Computed values

Compound; Space group; Functional; E_f [eV/atom]
YZrFe2Co2; Imm2, no. 44; MACE-MPA-0 (machine-learned potential); -0.20